cubic NiCuPt (space group F-43m) was studied in PET-OMat-S (machine-learned potential), where its formation energy equals 0.37 eV/atom.
trigonal SnGe3C4 (space group P3m1) was studied in PBE (remark: doubtful: it includes the strain energy of another functional's geometry), where its formation energy equals 0.62 eV/atom.
Within SevenNet-l3i5 (machine-learned potential), Pd3Al (space group Pm-3m) is found to have a formation energy of -0.62 eV/atom.
Within r²SCAN, monoclinic MoWCa2O8 (space group C2) (remark: doubtful: it includes the strain energy of another functional's geometry) is found to have a formation energy of -2.75 eV/atom.
trigonal GeSc4Te7 (space group P-3m1) was studied in LDA, where its formation energy equals -1.05 eV/atom.
Within PBEsol, orthorhombic Sn3Ir2Fe (space group Cmmm) is found to have a formation energy of -0.12 eV/atom.
AlWCo6 (space group P4/mmm) was studied in PET-OMat-S (machine-learned potential), where its formation energy equals -0.14 eV/atom.
tetragonal SnPbCs2I6 (space group P4/mmm) was studied in PBEsol (remark: doubtful: it includes the strain energy of another functional's geometry), where its formation energy equals -1.13 eV/atom.